Calculated properties

| Formula | Space group | Case | Theory | Remark | Result |
|---|---|---|---|---|---|
| LaPdAg2In4 | No. 166 | neutral indium vacancy defect (4-fold site), 32-atom simulation cell | PBEsol | - | DOS near EF (about ±0.4 eV) 0.445 states/eV per atom |
| Ba2Ag3Al4Sn | C222 | In substituting for Al (site 3 of 3), 1 in 12 | r2SCAN | - | DOS near EF (about ±0.4 eV) 0.489 states/eV per atom |
| Cu7Zn | No. 225 | neutral zinc vacancy defect, 32-atom simulation cell | r2SCAN | - | DOS near EF (about ±0.4 eV) 0.296 states/eV per atom |
| Pd5Cu3 | Cmmm | Au substituting for Cu (next to 2 Cu and 10 Pd), 1 in 12 | r2SCAN | - | DOS near EF (about ±0.4 eV) 0.867 states/eV per atom |
| Yb2Au2Pb | No. 127 | - | HSE06 | - | DOS near EF (about ±0.4 eV) 0.384 states/eV per atom |
| Hf3AuN | No. 166 | - | LDA | - | DOS near EF (about ±0.4 eV) 0.555 states/eV per atom |
| MoRu4Al3 | No. 139 | - | v2-sregTM | - | DOS near EF (about ±0.4 eV) 0.460 states/eV per atom |
| MgSc2Au4In | R-3m | neutral In vacancy, 32-atom cell | rev-vdW-DF2 | - | DOS near EF (about ±0.4 eV) 0.507 states/eV per atom |
| Ca3ZnN | No. 221 | phosphorus-for-nitrogen substitution, 1-in-8 replacement | PBEsol | - | DOS near EF (about ±0.4 eV) 0.670 states/eV per atom |
| ScPtGe | No. 62 | - | r2SCAN | - | DOS near EF (about ±0.4 eV) 0.382 states/eV per atom |
| Sc4SeS3 | Cmmm | neutral S-on-Se antisite, 32-atom cell | r2SCAN | - | DOS near EF (about ±0.4 eV) 0.494 states/eV per atom |
| Hf5Ti5Ge6 | No. 38 | - | SG4 | - | DOS near EF (about ±0.4 eV) 0.617 states/eV per atom |
| RbMnP | P4/nmm | neutral Mn vacancy, 24-atom cell | LDA | doubtful: the run may have ended in a false, metastable or unconverged electronic or spin state | DOS near EF (about ±0.4 eV) 0.687 states/eV per atom; spin polarization around the Fermi energy -26.07 %; total magnetization of the cell 11.72 μB; maximum local spin moment 2.590 μB |
| Sc8PdCu2 | No. 12 | neutral copper vacancy defect, 33-atom simulation cell | r2SCAN | - | DOS near EF (about ±0.4 eV) 0.948 states/eV per atom |
| Hf2Pt3Se5Te5 | No. 8 | chlorine-for-selenium substitution (site 1 of 5), 1-in-10 replacement | LDA | - | DOS near EF (about ±0.4 eV) 0.274 states/eV per atom |
| TiV2Mn | No. 71 | neutral vanadium-on-manganese antisite, 36-atom simulation cell | HSE06 | - | DOS near EF (about ±0.4 eV) 0.749 states/eV per atom |
| TiIrGa5 | No. 123 | silicon-for-gallium substitution (11-fold site), 5% Si doping | PBEsol | - | DOS near EF (about ±0.4 eV) 0.464 states/eV per atom |
| YC2 | Fmmm | - | PBEsol | - | DOS near EF (about ±0.4 eV) 0.260 states/eV per atom |
| TiPt2Al | No. 123 | neutral aluminum-on-titanium antisite, biaxially strained by -1% in the (001) plane, cell of 48 atoms | HISS | - | DOS near EF (about ±0.4 eV) 0.363 states/eV per atom |
| Y4Ga2Sn3Ge | Cm | - | HSE06 | - | DOS near EF (about ±0.4 eV) 0.411 states/eV per atom; enthalpy of mixing ΔH_mix from the Immm end members Y2GaGe2 and Y2GaSn2 17.92 meV/atom |
| 1T-silicon ditelluride | No. 164 | selenium-for-silicon substitution, 11.1% Se doping | mTASK | - | DOS near EF (about ±0.4 eV) 0.206 states/eV per atom |
| Mg2Rh3In | No. 123 | tin-for-indium substitution, 1-in-4 replacement | v2-sregTM | - | DOS near EF (about ±0.4 eV) 0.414 states/eV per atom |
| CrIr2Rh | No. 119 | neutral chromium-on-iridium antisite (site 1 of 2), 32-atom simulation cell | r2SCAN | - | DOS near EF (about ±0.4 eV) 0.917 states/eV per atom; spin polarization around the Fermi energy 19.58 % |
| Ca5Pd2 | No. 2 | titanium-for-calcium substitution (4-fold site), 1-in-20 replacement | MS-PBEl | - | DOS near EF (about ±0.4 eV) 0.713 states/eV per atom |